methylated amorphous SiO2 (a model of SiOCH), with 2.8 Si-CH3 and 1.4 OH per nm², reaction [C2H3O2]* + Ru(EtCp)(NC4H4) → EtCp* + [C2H3O2]Ru(NC4H4) (Ru(EtCp)(NC4H4) = (ethylcyclopentadienyl)(pyrrolyl)ruthenium) at a full inhibitor layer of acetic acid (bound by AcOH + OH* → C2H3O2* + H2O; 0.7 per nm²), 1.45 nm² cell by optB88-vdW//r2SCAN+rVV10 (remark: not checked against measurements; a higher saddle may lie on the way; from a constrained structure, not a true saddle; one patch of a glass that a learned potential made; the constraint may raise the top; the slab may have a lower form) → transition-state level, with the zero of energy at the separated reactants 2.80 eV, ETS − EIS, with the adsorbed state as initial state (IS) 3.66 eV